DFT results

Calculations on Mg4Cu4Sn3Ge (P-43m, No. 215) with r2SCAN yield a D_calc of 5.68 g/cm3, a decomposition energy (negative if stable) of 26 meV per atom, a cohesive energy of the solid of 3.18 eV atom⁻¹ and a DOS(EF) of 0.34 per eV per atom.
Calculations on Mg2HgZnSb4 (P2_1, No. 4) with r2SCAN yield a D_calc of 6.00 g/cm3, a decomposition energy (negative if stable) of 64 meV per atom and a cohesive energy of the solid of 2.13 eV atom⁻¹.
Calculations on LaSbSiO6 (P312, No. 149) with r2SCAN yield a D_calc of 5.61 g/cm3, a decomposition energy (negative if stable) of 35 meV per atom and a cohesive energy of the solid of 5.82 eV atom⁻¹.
Calculations on BeAl2C2 (R3m) with r2SCAN yield a D_calc of 2.87 g/cm3 and a cohesive energy of the solid of 5.44 eV atom⁻¹.
With r²SCAN+rVV10, we obtain for Cs2Te2S (Pnma, No. 62) a D_calc of 4.70 g/cm3 and a cohesive energy of the solid of 2.90 eV atom⁻¹.
Calculations on In2PTe (P-3m1, No. 164) with r²SCAN+rVV10 yield a D_calc of 5.26 g/cm3, a decomposition energy (negative if stable) of 40 meV per atom and a cohesive energy of the solid of 3.19 eV atom⁻¹.
Calculations on HfTiBe2Si2 (P-3m1, No. 164) with r2SCAN yield a D_calc of 6.25 g/cm3, a decomposition energy (negative if stable) of 19 meV per atom, a cohesive energy of the solid of 5.28 eV atom⁻¹ and a DOS(EF) of 0.17 per eV per atom.
Calculations on BaCaSiO3(CN2) (Cc, No. 9) with r2SCAN yield a D_calc of 3.43 g/cm3, a decomposition energy (negative if stable) of 31 meV per atom and a cohesive energy of the solid of 6.06 eV atom⁻¹.
Calculations on IrZn5 (P3m1) with PBEsol yield a D_calc of 10.31 g/cm3, a decomposition energy (negative if stable) of 17 meV per atom and a DOS(EF) of 0.31 per eV per atom.
Calculations on Cu4Si (P2_13, No. 198) with r2SCAN yield a D_calc of 8.02 g/cm3, a decomposition energy (negative if stable) of -7 meV per atom, a cohesive energy of the solid of 4.13 eV atom⁻¹ and a DOS(EF) of 0.26 per eV per atom. In experiments on Cu4Si (phase not stated), the density is 7.53 g/cm³.
With r2SCAN, we obtain for AgScV2Te4 (P21/m) a D_calc of 6.21 g/cm3, a decomposition energy (negative if stable) of 33 meV per atom and a cohesive energy of the solid of 3.92 eV atom⁻¹.
Calculations on LaBi2Te4I (R3m) with optB86b-vdW yield a D_calc of 6.64 g/cm3 and a decomposition energy (negative if stable) of 100 meV per atom.
Calculations on RaZrO3 (Pm-3m, No. 221) with r2SCAN yield a D_calc of 7.93 g/cm3, a decomposition energy (negative if stable) of -53 meV per atom and a cohesive energy of the solid of 6.65 eV atom⁻¹.
With r²SCAN+rVV10, we obtain for Hg(IO3)2 (Pca2_1, No. 29) a D_calc of 6.70 g/cm3, a decomposition energy (negative if stable) of -77 meV per atom and a cohesive energy of the solid of 2.71 eV atom⁻¹.
Calculations on BaTeF (P4/nmm) with r2SCAN yield a D_calc of 5.26 g/cm3, a decomposition energy (negative if stable) of 137 meV per atom, a cohesive energy of the solid of 4.39 eV atom⁻¹ and a DOS(EF) of 0.17 per eV per atom.
With r2SCAN, we obtain for BeIn2Te4 (I-4) a D_calc of 5.49 g/cm3, a decomposition energy (negative if stable) of -2 meV per atom and a cohesive energy of the solid of 2.98 eV atom⁻¹.
With r2SCAN, we obtain for FeCo2Ni3 (Cmmm, No. 65) a D_calc of 8.95 g/cm3, a decomposition energy (negative if stable) of 27 meV per atom, a cohesive energy of the solid of 4.75 eV atom⁻¹ and a DOS(EF) of 0.69 per eV per atom.
Calculations on Tm3Au3Sb4 (I-43d, No. 220) with r2SCAN yield a D_calc of 11.16 g/cm3 and a decomposition energy (negative if stable) of -34 meV per atom.
Calculations on SrMgZnP2 (P3m1, No. 156) with r²SCAN+rVV10 yield a D_calc of 3.68 g/cm3, a decomposition energy (negative if stable) of 4 meV per atom and a cohesive energy of the solid of 3.50 eV atom⁻¹.
Calculations on LiF (P63/mmc) with r2SCAN yield a D_calc of 2.31 g/cm3, a decomposition energy (negative if stable) of 25 meV per atom and a cohesive energy of the solid of 4.37 eV atom⁻¹. When LiF (Fm-3m) is measured, the cohesive energy is 203.8 kcal/mol. When LiF (NaCl type, Fm-3m) is measured, the density is 2.601 g/cm³.
With r²SCAN+rVV10, we obtain for CoSbS (P2_13, No. 198) a D_calc of 7.21 g/cm3, a decomposition energy (negative if stable) of 17 meV per atom and a cohesive energy of the solid of 4.01 eV atom⁻¹. Experiment gives it a density of 7.08 g/cm³ (ullmannite type, high-pressure modification, 298 K, X-ray density).
Calculations on Li4Fe2TeO8 (Pbam) with r²SCAN+U yield a D_calc of 4.23 g/cm3 and a decomposition energy (negative if stable) of 59 meV per atom.
Calculations on BP (P6_3mc, No. 186) with r²SCAN+rVV10 yield a D_calc of 2.99 g/cm3, a decomposition energy (negative if stable) of -302 meV per atom and a cohesive energy of the solid of 5.42 eV atom⁻¹. As measured, BP (F-43m) has a cohesive energy of 229 kcal/mol (four-coordinate structure). As measured, BP (sphalerite, F-43m) has a density of 2.9 g/cm³ (low-temperature form).
With r²SCAN+U, we obtain for AgCuO2 (P2/m, No. 10) a D_calc of 6.68 g/cm3, a decomposition energy (negative if stable) of 18 meV per atom and a DOS(EF) of 0.34 per eV per atom.